{"compound": "intermetallic Ba₂AgAu₇", "space_group": "P4̄m2", "method": "r2SCAN", "5p orbital population per Ba atom (occupied states)": 6.0, "DOS-weighted average of E − EF over occupied Ba 5p states [eV]": -13.84, "4d orbital population per Ag atom (occupied states)": 9.9, "DOS-weighted average of E − EF over occupied Ag 4d states [eV]": -4.55, "5d orbital population per Au atom (occupied states)": 9.8, "DOS-weighted average of E − EF over occupied Au 5d states [eV]": -4.29}
{"compound": "NbSeS", "space_group": "P6̄m2", "method": "r2SCAN+rVV10", "spectral width of the indefinite-permittivity range [eV]": 0.00, "mean imaginary dielectric constant ε₂ due to interband transitions at wavelengths of 800 to 2500 nm": 4.2}